We ran HSE06 on rock-salt uranium antimonide and found that its net spin moment is 1.48 μB/atom.